## wurtzite gallium nitride, Nb incorporated on the Ga sublattice, charge 0, spin 1, about C3v symmetry, nucleus: Ga with 4 N at 1.94 to 1.97 Å, 3.09 Å from the atom with the most spin, mean of 3 alike
r2SCAN on HSE06 geometries results
⁶⁹Ga quadrupolar coupling constant CQ: -5.92 MHz
net spin within the atom's Voronoi cell: 0.015 electrons